Simulation summary

Task: estimate the r2SCAN result for Pt₂TiGe (space group #25).
Answer: volume 16.7 Å³ per atom

Q: What does r2SCAN+U give for Ba₂BiFeO₆ (space group #225)?
A: The magnetic moment is 0.00 μB per atom.

Task: estimate the r2SCAN result for ZnAl₂SiO₆ (space group #63).
Answer: magnetic moment 0.00 μB per atom

Q: What does r2SCAN give for La₃ZrN₄ (space group #12)?
A: The volume is 16.5 Å³ per atom.

Q: What does r2SCAN give for calcium arsenide (space group #63)?
A: The magnetic moment is 0.00 μB per atom.

Q: What does r2SCAN give for KTiTe₂ (space group #164)?
A: The volume is 30.7 Å³ per atom.

Task: estimate the r2SCAN+rVV10 result for Zn3O2(CO3) (space group P21).
Answer: volume 10.2 Å³ per atom

Q: What does r2SCAN give for the FeNi₃Ge₃As (0 1 1) surface (space group #6)?
A: The surface energy is 1.24 J/m².

Q: What does r2SCAN+rVV10 give for Be₂SiSe₄ (space group #82)?
A: The magnetic moment is 0.00 μB per atom.

Task: estimate the r2SCAN+rVV10 result for K5Ti6Te12 (space group Cm).
Answer: volume 30.4 Å³ per atom

Task: estimate the r2SCAN+U result for V₃Tc₂O₁₀ (space group #136).
Answer: bulk modulus 257 GPa

Task: estimate the r2SCAN result for InMoN2 (space group C2/m).
Answer: formation energy -0.26 eV per atom

Task: estimate the r2SCAN result for Mo2Si (space group I4/mcm).
Answer: magnetic moment 0.00 μB per atom

Q: What does r2SCAN give for W2RhZn (space group Pmmn)?
A: The density is 15.18 g/cm³, the energy above competing phases is 342 meV/atom, the cohesive energy is 5.61 eV/atom and the states at Fermi level is 0.79 per eV per atom.

Task: estimate the PBEsol result for the (10-10) surface of Ti2Fe2GaC3 (space group P63/mmc) (no spin).
Answer: surface energy 2.15 J/m²

Q: What does r2SCAN+rVV10 give for Zr₃Se₅ (space group #2) (spin-paired calculation)?
A: The states at Fermi level is 0.31 per eV per atom.

Task: estimate the r2SCAN result for BaNi₂Fe₂N₄ (space group #15).
Answer: formation energy -0.27 eV per atom

Q: What does r2SCAN+U give for Ti2TaO6 (space group C2/m)?
A: The shear modulus is 137 GPa and the Young's modulus is 347 GPa.

Q: What does r2SCAN+rVV10 give for CdIn₂SnAs₄ (space group #82)?
A: The shear modulus is 27 GPa and the Young's modulus is 70 GPa.

Q: What does r2SCAN give for LaGaO₂ (space group #4)?
A: The volume is 17.0 Å³ per atom.

Q: What does r2SCAN give for NbMo₆S₈ (space group #148)?
A: The volume is 17.3 Å³ per atom.

Task: estimate the r2SCAN result for Al₄O₅ (space group #2).
Answer: formation energy -2.98 eV per atom

Task: estimate the r2SCAN+rVV10 result for Cr₆Se₂S₇ (space group #29).
Answer: largest atomic moment 2.85 μB, magnetisation 0.81 T and lead of parallel spins over the best other order 9 meV per magnetic atom

Task: estimate the r2SCAN+rVV10 result for Ag₃ZrNbS₅ (space group #2).
Answer: formation energy -0.94 eV per atom